Simulation summary

CaSnN₂ in I4̄2d, neutral nitrogen vacancy (V_{N}), 32-site supercell, all Δμ = 0 relative to the elemental phases by MS0 (remark: doubtful: it includes the strain energy of another functional's geometry) -> energy of formation 1.75 eV
SbSeI in Pnma, tellurium dopant on an iodine site (Te_{I}), x_Te = 8.33% by DFT-LDA (remark: doubtful) -> total spin magnetic moment of the cell 0.434 μB, max. atomic spin moment ms 0.251 μB
ZrTiNbN₃ in C2/c by DFT (PBEsol) -> D(E) averaged from about 0.4 eV below to about 0.4 eV above EF 0.413 states/eV per atom
KLiNb₂O₆ in R3 by SevenNet-0 (machine-learned potential) (remark: doubtful: the cell and its end members may not have kept one structure) -> energy of mixing ΔE_mix (reference states: LiNbO₃ and KNbO₃, both in space group R3̄) 11.77 meV atom⁻¹
Y4RuCu2Zn in R-3m, (11-20) surface, 4.9 Å film by DFT (PBEsol) -> D(E) averaged from about 0.2 eV below to about 0.2 eV above EF 0.958 states/eV per atom
ordered In₀.₂Al₀.₈P(100) in I4̄, 17.5 Å thin film by DFT (PBEsol) -> conduction band minimum below the vacuum level 4.37 eV
Rh3Ni in I4/mmm, (100) surface, 3.7 Å film by HSE06 hybrid DFT (remark: doubtful) -> magnetic moment per atom 1.34 μ_B/atom
ScNbPd6 in P4/mmm, Au substituting for Pd (next to 4 Nb and 8 Pd), 1 in 24 by r2SCAN meta-GGA -> lattice parameter a 3.956 angstrom, cell parameter along the c axis 7.938 angstrom, ⟨dNN⟩ (dopant site, 12-fold coordination) 2.802 angstrom, relative change in mean atomic volume 0.584 %